BeHgZn2Se4 in #160, ε = +3% along [0001], all other strain components zero; r²SCAN; mean NN distance 2.431 Å; smallest first-neighbour distance of beryllium 2.252 Å; d_max from Be to its first coordination shell 2.402 Å